Computed values

## yttrium tungsten selenide Y₂W₂Se₉ (P1̄, no. 2)
HISS results
computed smallest valence-to-conduction band gap at the same k-point: 0.962 eV

## TiSn3S3Se5 (P3m1)
hybrid DFT (HSE06) results
computed smallest valence-to-conduction band gap at the same k-point: 1.113 eV

## rhombohedral Al₄C₃ (R3̄m, no. 166)
DD-r2SCANH results
computed smallest valence-to-conduction band gap at the same k-point: 3.145 eV

## Bi₂S₂Te (C2/m, no. 12)
r2SCAN+D3(BJ) results
computed smallest valence-to-conduction band gap at the same k-point: 1.489 eV